Task: estimate the B3LYP-D4/C-PCM with no outer waters result for [Bi(C₆H₄O₂)(H₂O)₃]⁺(aq) (roughly square pyramidal, singlet, ligand bound by 2 phenolic O; ligand, in any protonation state: catecholate).
Answer: shortest bond length from Bi to the ligand's phenolic O 2.153 Å, longest bond length from Bi to the ligand's phenolic O 2.189 Å, shortest Bi–O_w bond distance 2.497 Å and longest Bi–water bond distance 2.569 Å